Q: What does r2SCAN give for Sc3Mg2Pd3 in P63/mcm?
A: The 3d-projected electron count per Sc site in the occupied bands is 1.8, the band center ε_3d − EF of occupied Sc states is -1.74 eV, the 4d-projected electron count per Pd site in the occupied bands is 9.4 and the band center ε_4d − EF of occupied Pd states is -3.57 eV.

Q: What does r2SCAN+U give for Br6 K3 Pu1 in R-3?
A: The atomic volume is 40.6 Å^3/atom.